Simulation summary

1. amorphous gallium zinc oxide with an atomic Ga:Zn ratio of 1:2, Ga atom (bonded to 4 O; 3.05 Å from the defect) at an O vacancy (charge +2; the missing O was bonded to 1 Ga and 3 Zn; nearest metals Zn at 2.5 Å, Zn at 2.7 Å, Zn at 2.8 Å, Zn at 2.9 Å and Ga at 3.0 Å): HSE06 on r2SCAN geometries (remark: such values missed their lab check; a learned potential made the glass; includes a lasting rearrangement of the glass) quadrupole coupling C_Q of ⁷¹Ga 18.7 MHz